Computed values

Formula; Case; Method; Remark; Result
fluorinated α-Al₂O₃(0001) with 5.1 terminal F and 5.1 bridging F per nm²; recoil ejection of AlF from the surface, Al at z_top − 3.24 Å (z_top = highest atom), AlF kicked as one unit along the outward normal with its shared ligands, bonded to the surface via 5 Al-O and 2 F-Al, A = 1.37 nm², T = 0 K, 33.07 eV recoil, single trajectory, fragment = kicked atoms + ligands that went with them − any that came off; r2SCAN molecular dynamics; -; "magnetic moment within the departing fragment's atomic spheres (at 37.67 fs) 0.00 μB; magnetic moment within the departing fragment's atomic spheres (at 44.59 fs) 0.00 μB; magnetic moment within the departing fragment's atomic spheres (at 53.11 fs) 0.00 μB; magnetic moment within the departing fragment's atomic spheres (at 64.49 fs) 0.07 μB; magnetic moment within the departing fragment's atomic spheres (at 78.71 fs) 0.00 μB; magnetic moment within the departing fragment's atomic spheres (at 97.52 fs) 0.11 μB"
fluorinated monoclinic HfO₂(001) with 7.6 bridging F per nm²; recoil ejection of Hf from the surface, kick 25° from the outward normal at a random open azimuth to the Hf atom, which has 4 Hf-O and 2 Hf-F bonds to the surface and lies 1.13 Å below the highest atom, 1.06 nm² cell at 0 K, one trajectory after a recoil of 30.67 eV, the departing fragment being the kicked atoms with any ligands that hung on them, less any that have broken away; r2SCAN molecular dynamics; may be off, as the trajectory didn't conserve energy well; "magnetic moment within the departing fragment's atomic spheres (at 10.81 fs) 0.00 μB; magnetic moment within the departing fragment's atomic spheres (at 20.74 fs) 0.00 μB; magnetic moment within the departing fragment's atomic spheres (at 31.24 fs) 0.00 μB; magnetic moment within the departing fragment's atomic spheres (at 42.74 fs) 0.00 μB; magnetic moment within the departing fragment's atomic spheres (at 57.71 fs) 0.00 μB; magnetic moment within the departing fragment's atomic spheres (at 72.68 fs) 0.00 μB"
(111)-oriented aluminum with 1.2 × 10¹⁴ bromine atoms/cm² added to its bare surface; recoil ejection of Br from the surface, kick along the outward normal to the Br atom, which has 1 Br-Al bond to the surface and is outermost, 0.83 nm² cell at 0 K, one trajectory after a recoil of 3.66 eV, the departing fragment being the kicked atoms with any ligands that hung on them, less any that have broken away; r2SCAN molecular dynamics; -; "magnetic moment within the departing fragment's atomic spheres (at 17.5 fs) 0.00 μB; magnetic moment within the departing fragment's atomic spheres (at 38.52 fs) 0.00 μB; magnetic moment within the departing fragment's atomic spheres (at 61.86 fs) 0.00 μB; magnetic moment within the departing fragment's atomic spheres (at 94.65 fs) 0.00 μB; magnetic moment within the departing fragment's atomic spheres (at 147.63 fs) 0.00 μB; magnetic moment within the departing fragment's atomic spheres (at 178.79 fs) 0.00 μB"
(110)-oriented molybdenum with 7.2 × 10¹⁴ nitrogen atoms/cm² added to its bare surface; recoil ejection of MoN from the surface, whole MoN group kicked away from the surface along its normal, ligands shared with neighbours included, 10 Mo-Mo, 1 Mo-N and 2 N-Mo surface bonds, Mo 1.01 Å below the topmost atom, 0.84 nm² slab cell at 0 K, single trajectory, 16.71 eV recoil, fragment = kicked atoms and clinging ligands, less whatever has broken away; r2SCAN molecular dynamics; -; "magnetic moment within the departing fragment's atomic spheres (at 9.68 fs) 0.00 μB; magnetic moment within the departing fragment's atomic spheres (at 20.18 fs) 0.00 μB; magnetic moment within the departing fragment's atomic spheres (at 31.38 fs) 1.33 μB; magnetic moment within the departing fragment's atomic spheres (at 45.46 fs) 2.50 μB; magnetic moment within the departing fragment's atomic spheres (at 60.74 fs) 3.94 μB; magnetic moment within the departing fragment's atomic spheres (at 76.95 fs) 4.10 μB"